DFT results

We ran r2SCAN on a Ga atom (bonded to 4 O; 3.09 Å from the defect) at interstitial H (charge -1; as H on metal; nearest metals Ga at 1.7 Å, In at 2.0 Å, In at 2.7 Å, Ga at 3.1 Å and Ga at 3.1 Å) in amorphous InGaZnO4 (cooled at 270 K/ps) (remark: not checked against measurements; a learned potential made the glass; usually not the lowest form at this charge; without the cell's charged background, about 0.2 eV higher per unit of positive charge; with the core hole its sign may differ) and found that its ΔE_B(Ga 1s, initial state) with respect to the pristine-film Ga average is 0.17 eV and its initial-state contribution to the Ga 1s binding energy shift, referenced to the same atom with no defect present is 0.01 eV.